Compound; System; Method; Remark; ¹⁷O C_Q [MHz]; Asymmetry parameter of the nuclear quadrupole interaction
a-InGaO (In:Ga = 1:5); "O atom (bonded to 1 In and 2 Ga; 3.97 Å from the defect) at interstitial H (charge +1; as a hydroxyl; nearest metals Ga at 2.4 Å, Ga at 2.5 Å, In at 2.5 Å, Ga at 2.7 Å and Ga at 3.3 Å)"; r2SCAN meta-GGA; "such values missed their lab check; a learned potential made the glass"; 6.02; 0.31